1. O vacancy with 2 neighboring O replaced by 2 N, near the a-La2O3/a-SiO2 interface, distance from interface 1 into the amorphous La2O3: 1.8 Å: HISS (remark: one site in one model; a metastable level in HSE06; the glass itself may hold the carrier; involves a charge at which two N have bonded as N2 or its anion; the defect moves or rebonds away from this site; includes a wider rearrangement of the stack; an unsure charge correction; the same calculation in HSE06 missed its lab check) Fermi level above the amorphous La2O3 VBM at which charge states +2 and +1 have equal formation energy 4.91 eV